Simulation summary

According to r²SCAN+rVV10, tellurium replacing selenium (Te$_\text{Se}$) in rhombohedral ordered PbS$_{0.5}$Se$_{0.5}$ (R$\bar{3}$m) (sublattice concentration 1/7) (remark: doubtful: it includes the strain energy of another functional's geometry) has a substitutional energy of 0.53 eV.
At the DFT-PBE level, the (100) surface of TiGeSi (Fdd2) (4.9 Å film) (remark: doubtful: it includes the strain energy of another functional's geometry) shows a surface energy per unit area of 1.14 J/m^2.
At the DFT-PBEsol level, tetragonal Co$_2$ZrSi$_2$ (I4/mmm) shows a mean density of states in a window of roughly ±0.2 eV centred on E$_F$ of 0.510 states/eV per atom.
At the DFT-PBE level, the (010) surface of Ga5As4Sb (Cm) (6.2 Å film) shows an electron affinity χ of 4.62 eV.